formula & space group & system & theory & remark & result & measured \\
\hline
Ca3La7Ce3N13 & R3 & - & r2SCAN & - & bulk elastic modulus 123 GPa & - \\
Rb$_2$Ni$_2$Se$_3$O$_{12}$ & P2$_1$3, cubic & temperature: 300 & Boltzmann equation in PET-OMat, on a structure that the potential relaxed and DFT didn't & - & wave-like tunneling fraction of κ$_L$ at room temperature from the Boltzmann transport equation with a machine learning potential 55.13 %; τ$_{4ph}$⁻¹/τ$_{tot}$⁻¹ for heat-carrying phonons at room temperature (machine-learned potential, Boltzmann equation) 11.3 %; phonon MFP at 50% of cumulative κ$_L$ at room temperature from the Boltzmann transport equation with an MLIP 16.8 nm; lattice thermal conductivity along the a axis at room temperature from the Boltzmann transport equation with a machine learning interatomic potential 0.81 W m⁻¹ K⁻¹; phononic thermal conductivity κ$_{ph}$ parallel to the crystallographic b axis at room temperature from the BTE with a machine learning potential (MLP) 0.81 W m⁻¹ K⁻¹; κ$_{ph}$ ∥ c (300 K, BTE, ML potential) 0.81 W m⁻¹ K⁻¹ & - \\
WTe$_7$O$_{24}$ & R$\bar{3}$, rhombohedral & - & r2SCAN & - & cell volume per atom 11.7 Å^3/atom & - \\
Ti$_2$Fe$_7$Al$_2$Si(010) slab & Immm, orthorhombic & - & r2SCAN & - & surface energy 2.43 J/m2 & - \\
In$_3$Se$_4$ & C2/m, monoclinic & - & r2SCAN & - & E$_f$ -0.62 eV/atom & - \\
Hf2InP & P63/mmc & (10-10) surface & r2SCAN & - & surface energy 1.22 J/m2 & - \\
Mg3Zr4N7 & R3 & - & r2SCAN & - & bulk elastic modulus 210 GPa & - \\
Mg$_2$Sn(CN$_2$)N$_2$ & P$\bar{3}$m1, trigonal & temperature: 300 & HSE06 & - & lattice thermal conductivity along the c axis at room temperature (BTE, HSE06) 8.22 W m⁻¹ K⁻¹ & - \\
ZnAl2Zr7N11 & Cm & wavelength: 555, thickness: 200 & r2SCAN & - & lowest of the three principal plasma energies 0.13 eV; ratio of the second-largest to the largest principal plasma energy 0.95; reflectivity at 555 nm 14 %; CIELAB L* 46; a* (+ red, − green) 6; b* -11 & - \\
Li$_2$Ti$_4$O$_9$(10$\bar{1}$4) slab & P$\bar{3}$c1, trigonal & - & r2SCAN & - & ionization potential (IP) 7.50 eV & - \\
SnHgCs2Te4 & I-42m & - & r2SCAN & - & net magnetization 0.00 μ_B/atom & - \\
SrVO$_3$ & C222$_1$, orthorhombic & - & r2SCAN & - & E$_f$ -2.98 eV/atom & - \\
Na$_3$SbSeS$_3$ & R3c, rhombohedral & - & r2SCAN+rVV10 & - & E$_f$ -0.93 eV/atom & - \\
InAsS$_3$ & Pnma, orthorhombic & - & HSE06 & - & theoretical smallest valence-to-conduction band separation at the same k-point 1.74 eV & - \\
Co3B & Cmcm & - & r2SCAN & - & crystal density 8.48 g/cm³; E$_{compound}$ − E$_{competing}$ phases 47 meV/atom; cohesive energy E$_c$ 5.19 eV/atom; density of states at the Fermi energy 0.80 per eV per atom & Co3B (orthorhombic, Pnma): density = 8.13 g/cm³ (theoretical density) \\
cristobalite-type BAsO$_4$ & I$\bar{4}$, tetragonal & temperature: 300, grain: 20 & r2SCAN & - & lattice thermal conductivity along the most conductive direction at room temperature (BTE, r2SCAN) 44.90 W m⁻¹ K⁻¹; isotopically pure average lattice thermal conductivity at room temperature (r2SCAN, BTE) 42.38 W m⁻¹ K⁻¹; 4ph scattering rate Γ$_{4ph}$ normalised by the total rate for heat-carrying modes at room temperature (BTE with r2SCAN force constants) 11.0 %; phonon mean free path at 50% cumulative lattice thermal conductivity at room temperature (BTE, r2SCAN) 81.2 nm; r2SCAN phonon thermal conductivity in the a direction at room temperature from Boltzmann transport theory 44.90 W m⁻¹ K⁻¹; b-axis lattice thermal conductivity at room temperature from the Boltzmann transport equation with r2SCAN 44.90 W m⁻¹ K⁻¹ & - \\
PaCu3 & Pmmn & - & r2SCAN & - & cell volume per atom 16.2 Å^3/atom & - \\
RbTaO$_3$ & Fd$\bar{3}$m, cubic & - & r2SCAN & without LO-TO splitting & highest Γ-point phonon frequency 861 cm⁻¹ & - \\
AlSbO$_4$ & I4$_1$md, tetragonal & temperature: 300, mass of: Sb, mass: 92.9 & Boltzmann equation in PET-MAD, on a structure that the potential relaxed and DFT didn't, with Sb's mass set to 92.9 & - & relative coherence contribution to the lattice thermal conductivity at room temperature (BTE, machine-learned potential, mass of one element modified) 1.97 %; 4ph share of the total scattering rate of heat-carrying phonons at room temperature (phonon BTE with an ML potential, mass substitution on one element) 2.3 %; phonon mean free path at 50% cumulative lattice thermal conductivity at room temperature (BTE, machine-learning potential, one element's mass changed) 58.9 nm; lattice thermal conductivity along the a axis at room temperature from the Boltzmann transport equation using a machine learning interatomic potential, with the mass of one element altered 26.05 W m⁻¹ K⁻¹; MLIP-based phonon thermal conductivity in the b direction at room temperature from Boltzmann transport theory with one element's mass artificially altered 26.05 W m⁻¹ K⁻¹; c-axis κ$_L$ at room temperature (MLIP, phonon BTE, one element's mass modified) 33.19 W m⁻¹ K⁻¹ & - \\
Bi$_2$Zn$_3$O$_6$ & I$\bar{4}$3m, cubic & - & r2SCAN & - & E$_f$ -1.39 eV/atom & - \\
HfZrAl$_5$Si & Imm2, orthorhombic & - & r2SCAN & - & cell volume per atom 16.6 Å^3/atom & - \\
GeS2 & P42/nmc & - & r2SCAN+D4 with independent particles and HSE06's gap, at 589 nm & - & birefringence at 589 nm (if below the direct band gap) 0.005; sub-direct-gap refractive index n(589 nm) 2.52 & - \\
Al$_4$CO$_4$ & Cmc2$_1$, orthorhombic & - & r2SCAN & - & lattice thermal conductivity along the most conductive direction at room temperature (BTE, r2SCAN) 59.75 W m⁻¹ K⁻¹ & - \\
Zr$_2$TaNb$_6$Pb & P4/mmm, tetragonal & - & r2SCAN with the coupling to phonons & - & electronic specific heat coefficient γ calculated with r2SCAN 54.77 mJ/(mol K²) & - \\
Sr3V3Mo4S14F3 & P-6 & - & r2SCAN & - & E$_f$ -1.68 eV/atom & - \\
FeAl3O6 & R3 & temperature: 300 & HSE06 & - & 4-phonon scattering normalised by total scattering for heat-transporting modes at room temperature (phonon Boltzmann equation, HSE06 hybrid DFT) 2.8 %; κ-weighted median phonon MFP (HSE06, BTE, 300 K) 66.4 nm & - \\
CdBr & P6$_3$/mmc, hexagonal & temperature: 300 & r2SCAN+rVV10 & - & lattice thermal conductivity along the most conductive direction at room temperature (BTE, r2SCAN) 1.65 W m⁻¹ K⁻¹; isotopically pure average lattice thermal conductivity at room temperature (r2SCAN, BTE) 1.33 W m⁻¹ K⁻¹; 4ph scattering rate Γ$_{4ph}$ normalised by the total rate for heat-carrying modes at room temperature (BTE with r2SCAN force constants) 28.2 %; phonon mean free path at 50% cumulative lattice thermal conductivity at room temperature (BTE, r2SCAN) 22.8 nm; r2SCAN phonon thermal conductivity in the a direction at room temperature from Boltzmann transport theory 1.65 W m⁻¹ K⁻¹; b-axis lattice thermal conductivity at room temperature from the Boltzmann transport equation with r2SCAN 1.65 W m⁻¹ K⁻¹ & - \\
TbNiC$_2$ & Amm2, orthorhombic & - & r2SCAN & - & crystal density 8.24 g/cm³; E$_{compound}$ − E$_{competing}$ phases -73 meV/atom; density of states at the Fermi energy 0.28 per eV per atom & - \\
Sc$_3$Hf$_3$Os$_4$Ir$_2$ & P4/mmm, tetragonal & - & r2SCAN & - & E$_f$ -0.86 eV/atom & - \\
LiCa$_5$BiS$_2$F$_{10}$ & I4mm, tetragonal & - & r2SCAN+rVV10 & - & cell volume per atom 14.9 Å^3/atom & - \\
MgCuGe & P4/nmm & - & PBEsol & - & cell volume per atom 16.2 Å^3/atom & - \\
NaLiTiOF$_4$ & Pnma, orthorhombic & - & r2SCAN+rVV10 & - & E$_f$ -3.33 eV/atom & - \\